Simulation summary

compound  space group  system  functional  remark  calculated VBM–CBM gap [eV]  experimental value
La4AlGa3O12  No. 2  -  HSE06 hybrid DFT  -  5.78  -
Fe3Pt2Ni5  No. 123  -  r2SCAN meta-GGA  -  0.00  -
PtPd2Al  No. 69  +2% axial strain in the [100] direction  HSE06 hybrid DFT  -  0.00  -
Co3NiIn12  Amm2  at 1.5 GPa  SG4  -  0.00  -
Mg5PbSSe5  No. 146  -  r2SCAN meta-GGA  -  2.10  -
Pb2HgS2Te  No. 119  -  HSE06 hybrid DFT  -  0.88  -
Mn6Te5S  No. 146  +1.6% axial strain in the [11-20] direction  HISS  -  1.96  -
CaLaCu2Pb2  No. 164  -  DFT (PBEsol)  -  0.00  -
rock salt KBr  No. 225  +3% strain along the [111] axis, no transverse cell relaxation  DFT (PBEsol)  -  4.23  unstrained KBr (NaCl structure, Fm-3m): band gap 7.5 eV (approximate value)
Lu2Sc6SbAs7  No. 44  -  SG4  -  0.00  -
zinc-blende HgSe  F-43m  on the lattice of CdSe  HSEsol  -  0.00  unstrained HgSe (F-43m): band gap 0.0 eV (zero-gap material)
Ar  No. 194  under 8 GPa pressure  HSE06+D3  -  11.28  Ar (solid, Fm-3m) at ambient pressure: band gap 14.16 eV
α-AgGaO2  R-3m  +2.25% biaxial strain in the (0001) plane  r2SCAN meta-GGA  -  1.03  unstrained AgGaO2 (α, delafossite, R-3m): band gap 2.38 eV
C40 WAl2  -  under 2 GPa pressure  HSE06 hybrid DFT  -  0.00  -
In4Al3NSb6  R3m  -  HSE06 hybrid DFT  -  0.00  -
Ti2InGa  No. 123  -  HSE06 hybrid DFT  -  0.00  -
Sc3O4Br  No. 123  in the unit cell of Lu3O4Br  HSE06 hybrid DFT  -  3.57  -
Nb3CN2  Immm  -  rVV10  -  0.00  -
Ag2CdSnSTe3  P1  -  HSE06 hybrid DFT  -  0.96  -
Cu4LiAl  No. 12  -  DFT (PBEsol)  -  0.00  -
Ga3Al2As2Sb3  No. 119  -  revPBE0  -  1.57  -
BaRh3Zn2  No. 191  (0001)-plane biaxial strain: -2.4%  HSE06 hybrid DFT  -  0.00  -
YBiO2Se  No. 63  (100)-plane biaxial strain: -1.2%  HSE06 hybrid DFT  -  2.35  -
BaYb2NiO5  No. 71  +0.75% axial strain in the [001] direction  PBEsol+SOC  4f levels left out  0.00  -
CO2-III  Cmce  -  DD-RSH-CAM  -  12.44  -
orthorhombic BaSi2  -  (100)-plane biaxial strain: +2.4%  r2SCANh  -  1.45  unstrained BaSi2 (Pnma): band gap 1.3 eV
YNi2Ga  P63/mmc  -1.5% biaxial strain in the (0001) plane  DFT (PBEsol)  -  0.00  -
In3PAsSb  No. 6  -  mBJ  -  0.22  -
Ta5WRu4  P4/mmm  -  HSEsol  -  0.00  -
ScPt2Ga7  I4/mmm  +2.4% biaxial strain in the (110) plane  r2SCAN meta-GGA  -  0.00  -
TiSiO4  P21  on the lattice of SiGeO4  HSE06 hybrid DFT  -  5.52  -
Sr3In2O6  No. 139  (001)-plane biaxial strain: -1.5%  LAK  -  1.77  -